Simulation summary

- MnFeCoNi(100) surface (I-4m2, No. 119), 5.2 Å thick film: hybrid DFT (HSE06) magnetization M 2.53 Bohr magnetons per atom
- alpha-tellurium(IV) oxide (P4_12_12, No. 92), Br-on-O substitution (Br_O), 1 in every 16 substituted: DFT (r2SCAN) (remark: doubtful) maximum spin magnetic moment on a single atom 0.160 μB
- Rh2CuAl8 (C2/m, No. 12): DFT-PBEsol enthalpy of formation -0.46 eV per atom
- Ir4Ni5 (I4/mmm, No. 139), neutral vacancy on the Ni sublattice (V_Ni) (next to 8 Ir and 4 Ni), supercell of 27 atoms: AM05 density of electronic states g(E) within roughly 0.4 eV on either side of the Fermi level 1.449 states/eV per atom
- Sr3Cd2P4(010) surface (C2/m, No. 12), 6.4 Å thick film: DFT (LDA) (remark: doubtful: the cells may differ in a second way, such as a distortion that only some of them made, so their differences needn't come from the stated change) ionization energy 3.03 eV
- Ti2Te (I4/mmm, No. 139), neutral H interstitial (H_i), supercell of 27 atoms: DFT (r2SCAN) displacement d_max of the most displaced host atom 0.052 Å
- GdMnSi (P4/nmm, No. 129), neutral vacancy on the Si sublattice (V_Si), relative to the pure elements, supercell of 24 atoms: DFT-PBEsol formation enthalpy 3.83 eV
- Nb5B2P (Fmmm, No. 69), Bi-on-P substitution (Bi_P), 1 in every 4 substituted: DFT (r2SCAN) density of electronic states g(E) within roughly 0.4 eV on either side of the Fermi level 0.282 states/eV per atom
- Rb2CuTaSe4(010) surface (Fddd, No. 70), 17.3 Å thick film: DFT-PBEsol ionization energy 4.44 eV
- Cs2MgSnTe4(100) surface (I-42m, No. 121), 13.6 Å thick film: hybrid DFT (HSE06) ionization energy 5.83 eV
- Ba2Ca4Bi3F2 (I4/mmm, No. 139): DFT-PBEsol density of electronic states g(E) within roughly 0.4 eV on either side of the Fermi level 0.545 states/eV per atom
- BaLaBi (I4/mmm, No. 139), neutral La self-interstitial (La_i), relative to the pure elements, supercell of 30 atoms: hybrid DFT (HSE06) (remark: doubtful: it includes the strain energy of another functional's geometry) formation enthalpy 2.01 eV
- FeCo7 (P-6m2): EAM (force field) (remark: without LO-TO splitting) highest Γ-point phonon frequency 317 cm^-1
- MoPd12Sn3 (P4/mmm, No. 123), neutral vacancy on the Sn sublattice (V_Sn) (site 2 of 2), supercell of 32 atoms: DFT-PBEsol density of electronic states g(E) within roughly 0.4 eV on either side of the Fermi level 0.577 states/eV per atom, spin polarization near the Fermi level 4.74 %, maximum spin magnetic moment on a single atom 0.488 μB
- LaAgAsF, (100)-oriented film, thickness t ≈ 8 Å (ordered-cell indices), Br substitution at the outermost F sites: DFT-PBEsol electron work function 4.25 eV
- Ba8Sb5Te (I-4, No. 82), neutral N interstitial (N_i), supercell of 28 atoms: MS-B86bl density of electronic states g(E) within roughly 0.4 eV on either side of the Fermi level 0.643 states/eV per atom
- Sr2PdIn2(010) surface (C2/m, No. 12), 8.8 Å thick film: DFT (LDA) electron work function 2.72 eV
- Cr3Si-type Ti3Pt, Au-on-Pt substitution (Au_Pt), 1 in every 8 substituted: r2SCAN-L density of electronic states g(E) within roughly 0.4 eV on either side of the Fermi level 1.230 states/eV per atom
- RbIrPoO6 (P312, No. 149): r2SCAN+rVV10 maximum spin magnetic moment on a single atom 1.192 μB
- In2Al2NAs3 (Amm2), neutral As vacancy (site 2 of 2), 32-atom cell: DFT (LDA) density of electronic states g(E) within roughly 0.4 eV on either side of the Fermi level 0.122 states/eV per atom
- TaNb2Se6H3 (Cm, No. 8): PET-MAD-S 1.6+D3(BJ) (machine-learned potential) bulk modulus K 50 GPa
- AuGaSe2(101) surface (I-42m, No. 121), 15.4 Å thick film: DFT-PBEsol EA 4.41 eV
- Ca8Rh (Fm-3m), (111) surface, 12.7 Å film: MGGAC theoretical electronic band gap 0.00 eV
- Ca4ZnCu5Al2 (Amm2): DFT (r2SCAN) mean Cu–neighbor distance (12 nearest neighbors) 2.919 Å